Computed values

Compound  Symmetry  Method  E_f [eV/atom]
MgCoPdO3  C2/c  r2SCAN+U  -1.63